Simulation summary

Task: estimate the r²SCAN0 result for ScBiSb₂Se₃Te₃ in Pm (remark: doubtful: it includes the strain energy of another functional's geometry).
Answer: mixing energy relative to Bi₂Sb₂Se₃Te₃ and Sc₂Sb₂Se₃Te₃ in the Pm structure -0.721 meV atom⁻¹